Calculated properties

perovskite iron titanium trioxide in Pnma, no. 62 was studied in r2SCAN+U, where its computed minimum direct band gap equals 1.52 eV.
Na5IO6 in C2/m, no. 12 was studied in HSE06, where its computed minimum direct band gap equals 4.17 eV.
lithium zinc phosphide in F-43m, no. 216 was studied in HSE06, where its computed minimum direct band gap equals 2.58 eV.
ZnInAsTe in R3m was studied in HSE06, where its computed minimum direct band gap equals 1.02 eV.
Within HSE06, Ba4Fe4O11 in Amm2 is found to have a computed minimum direct band gap of 2.18 eV.
Within HSE06, MnAg2SiSe4 in Pc, no. 7 is found to have a computed minimum direct band gap of 2.32 eV and a computed band gap with SOC of 2.23 eV.
Mn3Se2S4 in Pbca, no. 61 was studied in HSE06, where its computed minimum direct band gap equals 1.97 eV.
Ba3Bi2O6 (barium bismuth oxide) in I4/mmm, no. 139 was studied in HSE06, where its computed minimum direct band gap equals 1.67 eV.
Within HSE06, Ag2GeTeO6 in R3, no. 146 is found to have a computed minimum direct band gap of 2.02 eV and a computed band gap with SOC of 1.97 eV.
GeAsSe in C2/m, no. 12 was studied in HSE06, where its computed minimum direct band gap equals 1.20 eV and its computed band gap with SOC equals 1.06 eV.
SrB2C2 in I4/mcm, no. 140 was studied in HSE06, where its computed minimum direct band gap equals 1.41 eV.
Within HSE06, CuMg2AlSe4 in I-42m is found to have a computed minimum direct band gap of 2.72 eV and a computed band gap with SOC of 2.67 eV.
Within r2SCAN+rVV10, K2SiAs2 in Ibam is found to have a computed minimum direct band gap of 1.61 eV.
BaB2S4 in Cc, no. 9 was studied in HSE06, where its computed minimum direct band gap equals 3.69 eV.
Ba3P2O6 in P-1, no. 2 was studied in HSE06, where its computed minimum direct band gap equals 3.97 eV.
ordered MgSe0.5S0.5 in P-4m2, no. 115 was studied in HSE06, where its computed minimum direct band gap equals 3.86 eV.